{"compound": "hexagonal MoCo3", "space_group": "P63/mmc", "system": "on the lattice of MoRh3", "method": "PET-OMat-S (machine-learned potential)", "minimum optical phonon frequency ω_min at the Γ point (imaginary modes negative) [cm-1]": 16.22}
{"compound": "monoclinic C6N4", "space_group": "P21/c", "system": "at 1 GPa", "method": "rVV10", "minimum optical phonon frequency ω_min at the Γ point (imaginary modes negative) [cm-1]": 49.52}
{"compound": "Mn2CoSn", "space_group": "F-43m", "system": "+2.4% uniaxial strain along [111]", "method": "DFT (PBEsol)", "remark": "doubtful", "minimum optical phonon frequency ω_min at the Γ point (imaginary modes negative) [cm-1]": 180.8}
{"compound": "rhombohedral HgPb3Se3Te", "space_group": "R3m", "method": "MACE-MPA-0 (machine-learned potential)", "minimum optical phonon frequency ω_min at the Γ point (imaginary modes negative) [cm-1]": 27.43}
{"compound": "B2PAs", "space_group": "P-4m2", "system": "+3% shear strain between [100] and [001]", "method": "r2SCAN meta-GGA", "minimum optical phonon frequency ω_min at the Γ point (imaginary modes negative) [cm-1]": 260.9, "isotropic average of the lattice thermal conductivity tensor at 300 K [W/(m K)]": 388.5, "κL (⊥ c, 300 K) [W/(m K)]": 420.1, "κL along the c axis at 300 K [W/(m K)]": 325.4, "isotopically pure lattice thermal conductivity κ_pure at 300 K, averaged over x, y and z [W/(m K)]": 414.6}
{"compound": "orthorhombic SiH3I", "space_group": "Pmn21", "method": "HSE06+D3", "minimum optical phonon frequency ω_min at the Γ point (imaginary modes negative) [cm-1]": 24.24}
{"compound": "monoclinic ZrTaTi2Si4", "space_group": "Pm", "method": "DFT (PBEsol)", "minimum optical phonon frequency ω_min at the Γ point (imaginary modes negative) [cm-1]": 127.0, "electron-phonon coupling strength λ": 0.367, "electron mean free path (EMFP) at 300 K [nm]": 6.062}
{"compound": "tetragonal RbMg4P2As", "space_group": "P4/mmm", "system": "+2.4% uniaxial strain along [100]", "method": "PBEsol+D3(BJ)", "minimum optical phonon frequency ω_min at the Γ point (imaginary modes negative) [cm-1]": 48.76}
{"compound": "orthorhombic Au2SiS3", "space_group": "Cmc21", "method": "r2SCAN+D3(BJ)", "minimum optical phonon frequency ω_min at the Γ point (imaginary modes negative) [cm-1]": 36.28}
{"compound": "LuCuSi", "space_group": "P63mc", "system": "+1% biaxial strain in the (0001) plane", "method": "HSE06 hybrid DFT", "minimum optical phonon frequency ω_min at the Γ point (imaginary modes negative) [cm-1]": 101.2}
{"compound": "monoclinic PbMg4Te3Se2", "space_group": "C2/m", "method": "r2SCAN meta-GGA", "minimum optical phonon frequency ω_min at the Γ point (imaginary modes negative) [cm-1]": 53.22}
{"compound": "tetragonal Li2BaSe2", "space_group": "I4/mmm", "method": "DFT (PBEsol)", "minimum optical phonon frequency ω_min at the Γ point (imaginary modes negative) [cm-1]": 70.50, "average electronic part of the relative permittivity": 5.910, "isotropically averaged refractive index n(λ → ∞)": 2.431}
{"compound": "trigonal Ta2PtAl3", "space_group": "P3m1", "method": "r2SCAN meta-GGA", "minimum optical phonon frequency ω_min at the Γ point (imaginary modes negative) [cm-1]": -49.27}
{"compound": "tetragonal CuGeP2", "space_group": "I-42d", "method": "DFT-LDA", "minimum optical phonon frequency ω_min at the Γ point (imaginary modes negative) [cm-1]": 99.44}
{"compound": "monoclinic Ti2Si2O7", "space_group": "C2/m", "method": "MACE-MPA-0 (machine-learned potential)", "minimum optical phonon frequency ω_min at the Γ point (imaginary modes negative) [cm-1]": 92.55}
{"compound": "tetragonal FeNi3Al4", "space_group": "P4/mmm", "system": "+2.4% biaxial strain in the (100) plane", "method": "PET-OMAD-S (machine-learned potential)", "minimum optical phonon frequency ω_min at the Γ point (imaginary modes negative) [cm-1]": 115.0}
{"compound": "trigonal CsTiO6Cl", "space_group": "P312", "system": "-2.4% biaxial strain in the (0001) plane", "method": "DFT (PBEsol)", "minimum optical phonon frequency ω_min at the Γ point (imaginary modes negative) [cm-1]": -65.57, "average electronic part of the relative permittivity": 3.945, "isotropically averaged refractive index n(λ → ∞)": 1.986, "linear birefringence (e-ray index minus o-ray index)": -0.429}
{"compound": "Li2ScGaTe4", "space_group": "I-4", "method": "r2SCAN+D3(BJ)-ATM", "minimum optical phonon frequency ω_min at the Γ point (imaginary modes negative) [cm-1]": 44.89, "average electronic part of the relative permittivity": 6.098, "isotropically averaged refractive index n(λ → ∞)": 2.469}
{"compound": "tetragonal ordered In0.6Al0.4P", "space_group": "I-4m2", "system": "-1% biaxial strain in the (001) plane", "method": "r2SCAN meta-GGA", "minimum optical phonon frequency ω_min at the Γ point (imaginary modes negative) [cm-1]": 57.98, "average electronic part of the relative permittivity": 8.559, "isotropically averaged refractive index n(λ → ∞)": 2.925}
{"compound": "tetragonal LaCu2BiO2Se2", "space_group": "P4mm", "system": "+1% biaxial strain in the (100) plane", "method": "DFT (PBEsol)", "minimum optical phonon frequency ω_min at the Γ point (imaginary modes negative) [cm-1]": 46.60}
{"compound": "Mg3Cd3Se5Te", "space_group": "P3m1", "system": "-2.4% uniaxial strain along [0001]", "method": "DFT (PBEsol)", "minimum optical phonon frequency ω_min at the Γ point (imaginary modes negative) [cm-1]": 20.94}
{"compound": "cubic K2YO6I", "space_group": "Fm-3m", "method": "r2SCAN meta-GGA", "minimum optical phonon frequency ω_min at the Γ point (imaginary modes negative) [cm-1]": 107.0}
{"compound": "orthorhombic Zr2Fe2Al", "space_group": "Immm", "system": "+1.5% uniaxial strain along [100]", "method": "DFT (PBEsol)", "minimum optical phonon frequency ω_min at the Γ point (imaginary modes negative) [cm-1]": 138.8}
{"compound": "orthorhombic CdHg2Zn2S5", "space_group": "Imm2", "method": "r2SCAN meta-GGA", "minimum optical phonon frequency ω_min at the Γ point (imaginary modes negative) [cm-1]": 12.09, "isotropic average of the lattice thermal conductivity tensor at 300 K [W/(m K)]": 1.143, "isotopically pure lattice thermal conductivity κ_pure at 300 K, averaged over x, y and z [W/(m K)]": 1.164}